Simulation summary

transition-state theory on HSE06-D3(BJ)//r2SCAN+rVV10 predicts that the reaction O-H* + Mo(PhEt)2 → O-Mo(PhEt)(PhEt·H)* (Mo(PhEt)2 = bis(ethylbenzene)molybdenum) on methylated amorphous SiO2 (a model of SiOCH), with 2.8 Si-CH3 and 1.4 OH per nm² (1.45 nm² cell, gas at 10 Pa) (remark: r2SCAN+rVV10 missed its lab check on sticking probabilities; a lower path may exist; one patch of a glass that a learned potential made; the product can fall back, so it assumes a further step that takes 1 s; the saddle may be that of another motion; the slab may have a lower form) has a log10 of the site-normalised net rate (s⁻¹) at 150 °C, parallel reactions not considered of -10.9, a log10 of the site-normalised net rate (s⁻¹) at 250 °C, parallel reactions not considered of -11.8, a log10 of the site-normalised net rate (s⁻¹) at 350 °C, parallel reactions not considered of -12.4 and a log10 of the site-normalised net rate (s⁻¹) at 450 °C, parallel reactions not considered of -12.8.
transition-state theory on ωB97M-V//r2SCAN+rVV10 gives the reaction O-H* + MoO2Cl2 → O-MoO2Cl* + HCl at a full inhibitor layer of (dimethylamino)trimethylsilane (bound by SiMe3(NMe2) + H* → SiC3H9* + C2H7N; 3.4 per nm²), less one molecule per cell, on amorphous TiO2 with 4.1 OH per nm² (1.46 nm² cell, gas at 10 Pa) (remark: not checked against measurements; one patch of a glass that a learned potential made; with estimated vibrations) a log10 of the site-normalised net rate (s⁻¹) at 250 °C, parallel reactions not considered of -0.1, a log10 of the site-normalised net rate (s⁻¹) at 400 °C, parallel reactions not considered of -0.4 and a log10 of the site-normalised net rate (s⁻¹) at 550 °C, parallel reactions not considered of -0.6.
transition-state theory on r2SCAN+rVV10 gives the reaction [C2H5O]* + Mo(PhEt)2 → [C2H5O]Mo(PhEt)* + PhEt (Mo(PhEt)2 = bis(ethylbenzene)molybdenum) at a full inhibitor layer of ethanol (bound by EtOH → C2H5O* + ½ H2; 5.9 per nm²) on bare Mo(110) slab (1.54 nm² cell, gas at 10 Pa) (remark: not checked against measurements; from a constrained structure, not a true saddle; the final products' energy is unknown; with estimated vibrations) a log10 of the site-normalised net rate (s⁻¹) at 150 °C, parallel reactions not considered of -43.4, a log10 of the site-normalised net rate (s⁻¹) at 250 °C, parallel reactions not considered of -35.6 and a log10 of the site-normalised net rate (s⁻¹) at 350 °C, parallel reactions not considered of -30.2.
transition-state theory on r2SCAN+rVV10 predicts that the reaction O-H* + Hf(MeCp)2Me2 → O-Hf(MeCp)Me2* + MeCpH (Hf(MeCp)2Me2 = dimethylbis(methylcyclopentadienyl)hafnium) at a full inhibitor layer of aniline (bound by aniline + OH* → C6H6N* + H2O; 4.2 per nm²), less one molecule per cell, on amorphous HfO₂ with 6.7 OH per 100 Å² of surface (1.19 nm² cell, gas at 10 Pa) (remark: not checked against measurements; a surface atom is drawn up, over an unknown barrier; an unconfirmed saddle; one patch of a glass that a learned potential made; with estimated vibrations) has a log10 of the site-normalised net rate (s⁻¹) at 150 °C, parallel reactions not considered of -29.7, a log10 of the site-normalised net rate (s⁻¹) at 250 °C, parallel reactions not considered of -24.5 and a log10 of the site-normalised net rate (s⁻¹) at 350 °C, parallel reactions not considered of -21.0.
transition-state theory on optB88-vdW//r2SCAN+rVV10 predicts that the reaction SiPh(OMe)3 → SiPh(OMe)2* + OMe* (SiPh(OMe)3 = trimethoxy(phenyl)silane) on bare W(110) slab (1.13 nm² cell, gas at 10 Pa) (remark: r2SCAN+rVV10 missed its lab check on sticking probabilities; crowded by its periodic images; the product can fall back, so it assumes a further step that takes 1 s) has a log10 of the site-normalised net rate (s⁻¹) at 150 °C, parallel reactions not considered of 2.2, a log10 of the site-normalised net rate (s⁻¹) at 250 °C, parallel reactions not considered of 1.7, a log10 of the site-normalised net rate (s⁻¹) at 350 °C, parallel reactions not considered of 1.3 and a log10 of the site-normalised net rate (s⁻¹) at 450 °C, parallel reactions not considered of 1.1.
transition-state theory on rev-vdW-DF2//r2SCAN+rVV10 gives the reaction N-H* + Mo(NMe2)4 → N-Mo(NMe2)3* + HNMe2 (Mo(NMe2)4 = tetrakis(dimethylamido)molybdenum) at a full inhibitor layer of acetic acid (bound by AcOH + NH2* → C2H3O2* + NH3; 4.3 per nm²) on NH₂/NH-terminated amorphous Si₃N₄ (4.3 NH₂/nm², 4.3 NH/nm²) (1.16 nm² cell, gas at 10 Pa) (remark: not checked against measurements; its edge-sharing tetrahedra may be unusually reactive; its electronic state is in doubt; one patch of a glass that a learned potential made; the slab has a lower form; with estimated vibrations) a log10 of the site-normalised net rate (s⁻¹) at 150 °C, parallel reactions not considered of -19.7, a log10 of the site-normalised net rate (s⁻¹) at 250 °C, parallel reactions not considered of -16.5 and a log10 of the site-normalised net rate (s⁻¹) at 350 °C, parallel reactions not considered of -14.3.
transition-state theory on optB88-vdW//r2SCAN+rVV10 gives the reaction nPrCOOH → C4H7O2* + H* (by O-H scission; nPrCOOH = butanoic acid) on amorphous Al2O3 with 7.2 OH per nm² (1.11 nm² cell, gas at 10 Pa) (remark: r2SCAN+rVV10 missed its lab check on sticking probabilities; one patch of a glass that a learned potential made; the product can fall back, so it assumes a further step that takes 1 s; the slab has a lower form; with estimated vibrations) a log10 of the site-normalised net rate (s⁻¹) at 150 °C, parallel reactions not considered of -0.9, a log10 of the site-normalised net rate (s⁻¹) at 250 °C, parallel reactions not considered of -1.0, a log10 of the site-normalised net rate (s⁻¹) at 350 °C, parallel reactions not considered of -3.0 and a log10 of the site-normalised net rate (s⁻¹) at 450 °C, parallel reactions not considered of -4.6.
transition-state theory on rev-vdW-DF2//r2SCAN+rVV10 gives the reaction [C5H9O2]* + Ru(tmm)(CO)3 → [C5H9O2]Ru(tmm)(CO)2* + CO (Ru(tmm)(CO)3 = tricarbonyl(trimethylenemethane)ruthenium) at a full inhibitor layer of pivalic acid (bound by tBuCOOH → C5H9O2* + ½ H2; 3.8 per nm²) on bare Ru(0001) slab (1.57 nm² cell, gas at 10 Pa) (remark: not checked against measurements; from a constrained structure, not a true saddle; the final products' energy is unknown; with estimated vibrations) a log10 of the site-normalised net rate (s⁻¹) at 150 °C, parallel reactions not considered of -38.2, a log10 of the site-normalised net rate (s⁻¹) at 250 °C, parallel reactions not considered of -31.1 and a log10 of the site-normalised net rate (s⁻¹) at 350 °C, parallel reactions not considered of -26.3.
transition-state theory on r2SCAN+rVV10 predicts that the reaction MoO2Br2 → MoO2Br* + Br* on bare Cu(111) slab (0.88 nm² cell, gas at 10 Pa) (remark: this method missed its lab check on sticking probabilities; a structure isn't fully relaxed; an unconfirmed saddle; the product can fall back, so it assumes a further step that takes 1 s; with estimated vibrations) has a log10 of the site-normalised net rate (s⁻¹) at 150 °C, parallel reactions not considered of 4.2, a log10 of the site-normalised net rate (s⁻¹) at 250 °C, parallel reactions not considered of 4.0, a log10 of the site-normalised net rate (s⁻¹) at 350 °C, parallel reactions not considered of 3.5 and a log10 of the site-normalised net rate (s⁻¹) at 450 °C, parallel reactions not considered of 1.5.
transition-state theory on r2SCAN+rVV10 predicts that the reaction [C2H6N]* + Mo(PhEt)2 → [C2H6N]Mo(PhEt)* + PhEt (Mo(PhEt)2 = bis(ethylbenzene)molybdenum) at a full inhibitor layer of bis(dimethylamino)dimethylsilane (bound by SiMe2(NMe2)2 → SiC4H12N* + C2H6N*; 1.1 per nm²), less one molecule per cell, on clean TiN (100) facet (1.78 nm² cell, gas at 10 Pa) (remark: not checked against measurements; a structure isn't fully relaxed; from a constrained structure, not a true saddle; its electronic state is in doubt; the separated products may be too high; the true top may be higher; with estimated vibrations) has a log10 of the site-normalised net rate (s⁻¹) at 150 °C, parallel reactions not considered of -16.9, a log10 of the site-normalised net rate (s⁻¹) at 250 °C, parallel reactions not considered of -14.0 and a log10 of the site-normalised net rate (s⁻¹) at 350 °C, parallel reactions not considered of -12.0.
transition-state theory on rev-vdW-DF2//r2SCAN+rVV10 gives the reaction HfCl4 → HfCl3* + Cl* at a full inhibitor layer of butanal (bound by butanal → C4H7O* + H*; 3.8 per nm²), less one molecule per cell, on clean C54-TiSi₂(001) (1.57 nm² cell, gas at 10 Pa) (remark: not checked against measurements; other bonds change too; the inhibitors move aside, over an unknown barrier; the product can fall back, so it assumes a further step that takes 1 s; the slab has a lower form; with estimated vibrations) a log10 of the site-normalised net rate (s⁻¹) at 150 °C, parallel reactions not considered of 4.0, a log10 of the site-normalised net rate (s⁻¹) at 250 °C, parallel reactions not considered of 3.4 and a log10 of the site-normalised net rate (s⁻¹) at 350 °C, parallel reactions not considered of 1.6.
transition-state theory on optB88-vdW//r2SCAN+rVV10 predicts that the reaction SiMe3(NMe2) → SiMe3* + NMe2* (SiMe3(NMe2) = (dimethylamino)trimethylsilane) on bare Ir(111) slab (1.02 nm² cell, gas at 10 Pa) (remark: r2SCAN+rVV10 missed its lab check on sticking probabilities; a structure isn't fully relaxed; the product can fall back, so it assumes a further step that takes 1 s; with estimated vibrations) has a log10 of the site-normalised net rate (s⁻¹) at 150 °C, parallel reactions not considered of -2.5, a log10 of the site-normalised net rate (s⁻¹) at 250 °C, parallel reactions not considered of -2.8, a log10 of the site-normalised net rate (s⁻¹) at 350 °C, parallel reactions not considered of -4.6 and a log10 of the site-normalised net rate (s⁻¹) at 450 °C, parallel reactions not considered of -6.1.